DFT results

According to BEEF-vdW, a neutral Ti vacancy in TiSi (Cmmm, orthorhombic) (32-atom cell, Ti-rich) has a formation enthalpy of 1.53 eV. According to HSE06 hybrid DFT, Ga2AlB2As5 (Cm, monoclinic) has a minimum atomic pair distance r_min of 2.089 angstrom. According to PET-OMat-S (machine-learned potential), HfCoNiGa(110) surface (F-43m, cubic) (8.5 Å film) has a surface energy of 1.63 J/m2. At the N12-SX level, KBr3 (P-1, triclinic) shows a calculated Eg (direct) of 2.358 eV.